free-standing Hf₀.₅Zr₀.₅O₂ slab (parent phase: tetragonal P42/nmc, orientation: (101), cation layers: 5), 3.6 x 3.6 x 5.2 Å reference cell for hkl, interleaved Hf and Zr planes, top and bottom surfaces each with 6 H₂O adsorbed per 45 Å² cell / r²SCAN+rVV10 (remark: not checked against measurements; some molecules are loosely bound and turn easily; sensitive to the arrangement of H) / magnitude of the difference between its faces' vacuum levels: 0.07 eV / change in ionisation energy from the bare film (from the bulk band edge, mean of both faces): -1.91 eV
H adatom on clean rutile GeO₂(110), θ = 0.93 nm⁻² / r²SCAN+rVV10 (remark: not checked against measurements; a self-trapped state could be lower; the gap nearly closes, so it's sensitive to the cell and method; depends on the slab's thickness) / adsorption energy (negative if bound): -2.60 eV / adsorption energy (against half a free H2 molecule): -0.26 eV
SiH₂/Rh(111) / r²SCAN+rVV10//rev-vdW-DF2 (remark: the same calculation in rev-vdW-DF2 missed its lab check; a bond is so stretched that an adsorbate may be little more than its pieces; some starts fell apart, so it may be short-lived; the slab's lower magnetic state isn't used) / formation energy (against SiH4(g) and H2(g)): -2.01 eV
C2H4 adsorbed on bare α-quartz SiO2(0001), closed by siloxane bridges, coverage 0.70 per nm², intact / r²SCAN+rVV10 in VASP (remark: not checked against measurements) / adsorption energy (negative if bound): -0.18 eV
an isolated pair of neutral Sr and Tl atoms, lowest electronic state found, relative to the separate atoms / scalar-relativistic LDA (remark: not checked against measurements; lacks spin-orbit coupling, which matters here) / interaction energy (3 Å apart): -0.755 eV
initially clean α-Al₂O₃(0001) surface with 2.9 O atoms per nm² each replaced by 2 Cl, A = 1.37 nm² per surface cell / r²SCAN+rVV10 (remark: from a provisional projection) / mean ICOHP of the intact back bonds to O before the modification (surface Al bonded to 1 Cl of the added atoms): -6.35 eV / mean ICOHP of the intact back bonds to O after the modification (surface Al bonded to 1 Cl of the added atoms): -5.46 eV
AlIr (space group Pm3̄m), unsupported (110) film with a thickness of 0.64 nm, made, slab of 3 atomic layers, ordered Cl adlayer (7.9 atoms/nm²) on the top surface, 300 K, transport along [11̄0] / PBEsol on rescaled r²SCAN geometries (remark: not checked against measurements; the adsorbed atoms are so close that they probably repel and overlap) / ballistic conductance per width (Fermi level shifted by -0.2 eV): 3.72 G₀/nm / ballistic conductance per width (Fermi level shifted by -0.1 eV): 3.60 G₀/nm / ballistic conductance per width (Fermi level shifted by +0.1 eV): 3.10 G₀/nm / ballistic conductance per width (Fermi level shifted by +0.2 eV): 2.93 G₀/nm
YF₃ bulk phase (space group Pnma), etch reaction YF3(s) + 2 NH3(g) → YF3(NH3)2(g) / r²SCAN+rVV10 / overall reaction energy per atom removed: 2.39 eV
amorphous oxide with a metal composition of In:Ga:Zn = 4:1:1, In atom (bonded to 6 O at 2.06 to 2.53 Å), melt-quench model no. 1, without defects / HSE06 on r²SCAN geometries (remark: such values missed their lab check, which had only other elements; a learned potential made the glass) / quadrupole coupling C_Q of ¹¹⁵In: -145 MHz
β-Si₃N₄(0001) (6.0 NH₂/nm², 6.0 NH/nm²), Ga atom (bonded to 3 C, and to N of the surface) of intact adsorbed GaMe3, θ = 0.67 nm⁻² / r²SCAN+rVV10 / bond length Ga-C: 1.99 Å / bond length Ga-N (to the surface): 2.14 Å / height above the adsorbate-free surface's top heavy atom: 2.1 Å
a-ZrF₄, reaction Zr* + 4 F* → Zr vacancy + ZrF4(g) at a top Zr atom (originally bonded to 6 F), A = 1.39 nm² per surface cell / RPBE//r²SCAN+rVV10 (remark: not checked against measurements; one site of one small amorphous model) / desorption energy of the etch product: 1.33 eV
multilayer WS₂ with 4 layers in AbA–BcB–CbC–BaB registry, bottom-up stacking notation, uppercase anions / HSE06 on r²SCAN+rVV10 geometries (remark: not checked against measurements) / valence band maximum relative to the vacuum above (at Γ): -5.607 eV / share of the valence band maximum on layer 1 from the bottom: 8 % / share of the valence band maximum on layer 2 from the bottom: 36 % / share of the valence band maximum on layer 3 from the bottom: 42 % / share of the valence band maximum on layer 4 from the bottom: 14 % / conduction band minimum relative to the vacuum above (at K): -3.898 eV
PtBaSb (space group P6̄m2), r2SCAN-optimized geometry / HSE06 + Boltzmann transport with a constant relaxation time (remark: the same calculation in r2SCAN missed its lab check on Hall coefficients for a constant mean free path; without dispersion, so weakly bound layers or chains may lie too far apart; so anisotropic that a polycrystal's value can lie far from the mean) / ordinary weak-field Hall coefficient at 295 K (negative if electron-like) (field along a): 3.62 ×10⁻¹⁰ m³/C / ordinary weak-field Hall coefficient at 295 K (negative if electron-like) (field along c): 6.47 ×10⁻¹⁰ m³/C / ordinary weak-field Hall coefficient at 295 K (negative if electron-like) (averaged over directions): 4.57 ×10⁻¹⁰ m³/C
B-niobium(V) oxide (space group C2/c), Cu interstitial (Cuᵢ), Δμ_i = 0 for all elements, relative to the elemental phases / rev-vdW-DF2 with HSE06 band edges (remark: a lower state may be missing; not checked against measurements) / formation energy with Fermi level in mid gap: -0.04 eV / most stable charge with Fermi level in mid gap: 2 e
amorphous oxide with a metal composition of In:Ga:Zn = 1:1:4, In atom (bonded to 6 O at 2.06 to 2.55 Å), melt-quench model no. 3, without defects / r²SCAN (remark: such values missed their lab check, which had only other elements; a learned potential made the glass; the sign means little, as η is near 1) / quadrupole coupling C_Q of ¹¹⁵In: -232 MHz / field-gradient asymmetry η: 0.98
dissociation of adsorbed cyclo[CH(SiH₂)CHCHCHCH] into adsorbed Cp and SiH₂ on the Si-terminated TiSi(210) surface (lattice parameters b < c < a) / optB88-vdW//rev-vdW-DF2 (remark: the same calculation in rev-vdW-DF2 missed its lab check; the saddle is mainly another motion than the bond's breaking) / activation barrier from the adsorbed reactant: 0.47 eV
polar orthorhombic (Pca21) ZrO₂ with Yb on 6.25% of the cation sites and compensating vacancies on 1.56% of the O sites, at zero stress, one Zr₃₀Yb₂O₆₃ SQS realization, spatially uniform switching, roles of polar and spacer layers exchanged / GGA-PBEsol (remark: not checked against measurements) / switching barrier: 33.3 meV per formula unit / energy of the reversed state relative to the start, with the dopants left in place: 14.8 meV per formula unit / spontaneous polarization (half the charge switched along c): 48.8 μC/cm²
the reaction CHCCHCH(C)O* → CHCCH* + CCHO* on Mo(111) / harmonic transition-state theory on r²SCAN+rVV10//rev-vdW-DF2 (remark: the same calculation in rev-vdW-DF2 missed its lab check on barriers) / log10 of the forward rate constant in s⁻¹ (200 °C): 7.7 / log10 of the forward rate constant in s⁻¹ (300 °C): 8.7 / log10 of the forward rate constant in s⁻¹ (400 °C): 9.4 / log10 of the backward rate constant in s⁻¹ (300 °C, per site at unit coverages): 0.5
gas-phase dissociation Mo(NtBu)(OH)2⁻ → Mo(OH)2⁻ + NtBu / ωB97M-V//ωB97X-D3(BJ) (remark: not checked against measurements) / dissociation energy at 0 K: 4.83 eV
oxidation of the Ge–H bond in the SiGe cluster model Ge(SiH₃)F₂–H by H₂O₂ in aqueous solution, multistep oxidation in 1 M etchant with 3 extra explicit solvent waters / ωB97M-V/SMD//B3LYP-D4 (remark: this method missed its lab check) / electronic energy of the reactant complex relative to the separated reactants: -35.8 kJ/mol / electronic energy of the first transition state relative to the separated reactants (Ge-O forms and H transfer): -5.9 kJ/mol / electronic energy of the intermediate relative to the separated reactants (adduct): -11.8 kJ/mol / electronic energy of the product complex relative to the separated reactants: -426.9 kJ/mol
gas-phase reaction Be(OiPr)2 → Be(OiPr) + OiPr / PBE0-D3(BJ) / Be-O distance to the leaving ligand in the reactant: 1.415 Å / total Wiberg-Mayer bond order to the leaving ligand: 0.44 / relaxed force constant of the bond that breaks: 404 N/m / Bader charge on the leaving ligand in the reactant: -0.86 e / electronic dissociation energy to unrelaxed fragments: 512 kJ/mol
pair of neutral Te and La atoms in vacuum, energy: CM frame, scattering: classical, potential: repulsive part, state: lowest found / scalar-relativistic r²SCAN (remark: not checked against measurements) / momentum-transfer cross section (at 100 eV): 6.41 Å² / momentum-transfer cross section (at 300 eV): 3.95 Å² / momentum-transfer cross section (at 1000 eV): 2.16 Å² / momentum-transfer cross section (at 3000 eV): 1.14 Å²
the gas-phase ion-pair formation e⁻ + TaCl5(SMe2) → TaCl5⁻ + Me2S⁺ + e⁻ / ωB97M-V//ωB97X-D3(BJ) (remark: not checked against measurements) / thermochemical threshold energy at 0 K: 6.78 eV
single Mo adatom on Ta(110) with Al in a quarter of its top layer / GGA-PBEsol (remark: not checked against measurements; the added element's arrangement is assumed) / hopping diffusion barrier in the easiest direction: 1.327 eV / barrier for exchange with a surface atom: 1.447 eV